Simulation summary

amorphous HfO2 on monolayer WS2, Hf atom (bonded to 1 F at 1.91 Å and 6 O at 2.00 to 2.70 Å; bonded to the added F; 3.2 Å into the amorphous HfO2 from the interface) at an O dangling bond (backed by one Hf) with F in place of the O (charge 0; 1.5 Å into the amorphous HfO2 from the interface) in a stack | HSE06 on HSE06+D3(BJ) geometries (remark: one small model of the interface) | IAO-derived net atomic charge q(Hf) in the ground state 1.64 e